Computed values

An atomically thin sheet of GeGaSbSe (#156) (1 layer thick) was studied in DFT-LDA, where its ionization energy equals 4.9 eV.

Within DFT (PBEsol), the (10-10) surface plane of yttrium selenide fluoride (#194) (slab thickness = 7.0 Å) is found to have an ionization energy of 6.6 eV.

Within DFT (PBEsol), the (11-20) surface plane of MgPb₃S₂Se₂ (#160) (slab thickness = 10.3 Å) is found to have an ionization energy of 4.6 eV.

The (010) surface plane of SnGe₅ (#11) (d_slab = 4.1 Å, hydrogen termination) was studied in vdW-DF2, where its ionization energy equals 5.2 eV.

Within r²SCAN+rVV10, the (010) surface plane of InGa₂P₂Sb (#44) (slab thickness = 10.3 Å) is found to have an ionization energy of 4.5 eV.

The (010) surface plane of Sn₂Te₅ (#12) (slab thickness = 10.7 Å) was studied in BEEF-vdW, where its ionization energy equals 4.8 eV.

The (101) surface plane of scheelite-type yttrium vanadate (slab thickness = 9.1 Å) was studied in hybrid DFT (HSE06), where its ionization energy equals 7.0 eV.

Within WC, the (110) surface of HfWO4 (I41md) (4.8 Å film) is found to have an ionization energy of 4.3 eV.

Within DFT (PBEsol), the (010) surface plane of calcium monoaluminate (#11) (slab thickness = 3.8 Å) is found to have an ionization energy of 5.5 eV.

The (11-20) surface plane of HgZn₄SeTe₄ (#160) (slab thickness = 4.3 Å) was studied in HISS, where its ionization energy equals 6.2 eV.

The (001) surface plane of ScAgTe₂ (#113) (slab thickness = 13.7 Å) was studied in DFT (r2SCAN), where its ionization energy equals 5.3 eV.

The (110) surface plane of Ga₃As₂Sb (#36) (slab thickness = 12.1 Å) was studied in hybrid DFT (HSE06), where its ionization energy equals 5.2 eV.

Within DFT (PBEsol), the (010) surface plane of SrAu₂SnS₄ (#23) (slab thickness = 7.6 Å) is found to have an ionization energy of 5.7 eV.

Within DFT-LDA, the (010) surface plane of KNaC₂ (#62) (slab thickness = 8.2 Å) is found to have an ionization energy of 4.9 eV.

Within LAK, the (100) surface of Rb5Cl4I (C2/m) (20.5 Å film) is found to have an ionization energy of 4.5 eV.

Within DFT (PBEsol), the (100) surface plane of In₄GaP₃As₂ (#44) (slab thickness = 8.3 Å) is found to have an ionization energy of 5.1 eV.

The (11-20) surface plane of KRuTeO₆ (#149) (slab thickness = 10.4 Å) was studied in DFT (r2SCAN) (remark: not the ground state), where its ionization energy equals 6.2 eV.

Within hybrid DFT (HSE06), the (110) surface plane of CdZnTe₂ (#26) (slab thickness = 11.5 Å) is found to have an ionization energy of 5.7 eV.

A film, in (10-10) orientation, of Li₃YAs₂ (approximately 11 Å thick, indexed in the unit cell of the ordered structure) was studied in vdW-DF-cx, where its ionization energy equals 3.7 eV.

The (10-10) surface plane of MgAgCl₃ (#162) (slab thickness = 22.7 Å) was studied in hybrid DFT (HSE06), where its ionization energy equals 8.3 eV.

Within LAK, the (0001) surface plane of corundum-type diindium trioxide (#167) (slab thickness = 9.7 Å) is found to have an ionization energy of 6.5 eV. Experimentally, In2O3 (Ia-3) has an ionisation energy of 8.15 eV.

Within WC, the (11-20) surface plane of Na₂CdSTe (#156) (slab thickness = 11.4 Å) is found to have an ionization energy of 4.7 eV.

The (100) surface plane of InGa₂As₂Sb (#44) (slab thickness = 6.3 Å) was studied in hybrid DFT (HSE06), where its ionization energy equals 5.1 eV.

Within hybrid DFT (HSE06), the (11-20) surface of Pb3Sn2Se2Te3 (R3m) (8.8 Å film) is found to have an ionization energy of 4.8 eV.

Within DFT (PBEsol), a film, in (001) orientation, of CaMgF₄ (thickness ≈ 8 Å, indices referred to the ordered cell, H substituted for the outermost F) is found to have an ionization energy of 5.5 eV.

Within hybrid DFT (HSE06), a sheet of Hf2PtSe3Te3 is found to have an ionization energy of 5.3 eV.

The (010) surface of YNbO4 (P2/c) (10.8 Å film) was studied in EV93, where its ionization energy equals 6.6 eV.

Within DFT (r2SCAN), the (010) surface plane of strontium carbonate (#11) (slab thickness = 7.6 Å) is found to have an ionization energy of 6.1 eV.

The (110) surface of La2NSeF (C2/m) (7.6 Å film) was studied in DFT-LDA (remark: doubtful: the cells may differ in a second way, such as a distortion that only some of them made, so their differences needn't come from the stated change), where its ionization energy equals 3.7 eV.

Within DFT (r2SCAN), the (010) surface plane of Cs₂HfCl₄Br₂ (#12) (slab thickness = 14.7 Å) is found to have an ionization energy of 6.9 eV.

Within DFT (r2SCAN), an atomically thin sheet of CdSnSCl₂ (#63) (2 ML) is found to have an ionization energy of 6.0 eV.

The (001) surface plane of nickel(II) metavanadate (#15) (slab thickness = 8.0 Å) was studied in DFT (PBEsol), where its ionization energy equals 7.2 eV.